DFT results

When γ-magnesium dihydride is calculated with DFT (LDA), the harmonic mean of the directional hole effective masses is 1.065 m_e.
We ran DFT-HSE06 on C6H18Cr2N12 (R-3, No. 148) (under 2 GPa) (remark: doubtful) and found that its harmonic mean of the directional hole effective masses is 4.661 m_e.
When WSc6O12 (R-3, No. 148) (+1.2% equibiaxial strain in (0001)) is calculated with DFT-r2SCAN (remark: doubtful), the harmonic mean of the directional hole effective masses is 1.092 m_e.
We ran DFT-PBEsol on Li2ThBi2 (P-3m1) (at 1 GPa) and found that its harmonic mean of the directional hole effective masses is 0.259 m_e.
When ScBi2S4I (C2/m, No. 12) is calculated with DFT-PBEsol (remark: doubtful), the harmonic mean of the directional hole effective masses is 0.433 m_e.
We ran v2-sregTM on monoclinic CaSi2O5 (remark: doubtful) and found that its harmonic mean of the directional hole effective masses is 2.450 m_e.
When CH7P7O4 (Pc, No. 7) (+1% equibiaxial strain in (100)) is calculated with r2SCAN+D3(BJ)-ATM, the harmonic mean of the directional hole effective masses is 1.554 m_e.
We ran PBEsol+D3(BJ) on lithium aluminum diselenide (R3m, No. 160) and found that its harmonic mean of the directional hole effective masses is 0.617 m_e.
When MoS3 (Pnma) (+2.4% biaxial strain in the (001) plane, other dimensions held) is calculated with rev-vdW-DF2, the harmonic mean of the directional hole effective masses is 1.188 m_e, the strain energy Es is 4.717 meV atom⁻¹ and the average of the two in-plane principal stresses (tension taken as positive) is 1.454 GPa.
When Ti3ZrO8 (Pm, No. 6) (uniaxial [010] strain of -1.2%) is calculated with DFT-PBEsol, the harmonic mean of the directional hole effective masses is 1.541 m_e, the strain energy Es is 1.713 meV atom⁻¹ and the uniaxial stress (tension positive) is -3.635 GPa.
We ran SCAN on Cd3MgSeTe3 (P3m1, No. 156) and found that its harmonic mean of the directional hole effective masses is 0.283 m_e and its median of the energy distribution of optical transitions is 4.804 eV.
When Sc4ZnAs4S (R3m, No. 160) is calculated with EV93, the harmonic mean of the directional hole effective masses is 2.400 m_e.
When N-niobia (+3% equibiaxial strain in (100)) is calculated with DFT (LDA), the harmonic mean of the directional hole effective masses is 8.346 m_e.
When MgCaPH (R-3m, No. 166) (-1% equibiaxial strain in (0001)) is calculated with DFT-PBEsol, the harmonic mean of the directional hole effective masses is 0.350 m_e, the strain energy Es is 1.594 meV atom⁻¹ and the average of the two in-plane principal stresses (tension taken as positive) is -1.353 GPa.
We ran DFT-HSE06 on ZnAuAgSiS4 (I-4, No. 82) (+2% equibiaxial strain in (001)) (remark: doubtful) and found that its harmonic mean of the directional hole effective masses is 1.035 m_e.
When β-stannous sulfide (+2% equibiaxial strain in (010)) is calculated with DFT-PBEsol (remark: doubtful), the harmonic mean of the directional hole effective masses is 0.099 m_e. Experimentally, unstrained SnS (orthorhombic, Pnma) has a hole mass of 0.95 m_e (density-of-states).
We ran DFT-HSE06 on InAl3Ba2O8 (P3, No. 143) (remark: doubtful) and found that its harmonic mean of the directional hole effective masses is 2.836 m_e.
When C18H12 (C2/c, No. 15) (under 0.5 GPa) is calculated with DFT (LDA), the harmonic mean of the directional hole effective masses is 1.895 m_e.
We ran DFT-r2SCAN on Ga3Al2N3As2 (C2, No. 5) (remark: doubtful) and found that its harmonic mean of the directional hole effective masses is 1.844 m_e.
We ran DFT-r2SCAN on TiCa4N4 (P-1, No. 2) (uniaxial [001] strain of -2%) and found that its harmonic mean of the directional hole effective masses is 1.532 m_e, its strain energy Es is 1.645 meV atom⁻¹ and its uniaxial stress (tension positive) is -1.514 GPa.
We ran BLYP+D3(BJ) on gamma-Ge3N4 (Fd-3m) (remark: doubtful) and found that its harmonic mean of the directional hole effective masses is 0.985 m_e.
When LuSeCl (Pmmn) is calculated with r2SCAN+D3(BJ) (remark: doubtful), the harmonic mean of the directional hole effective masses is 0.628 m_e.
We ran GLLB-SC on RuAsTe (P21, No. 4) and found that its harmonic mean of the directional hole effective masses is 0.778 m_e.
We ran AM05 on Ag3NbO4 (I-42m) and found that its harmonic mean of the directional hole effective masses is 1.665 m_e.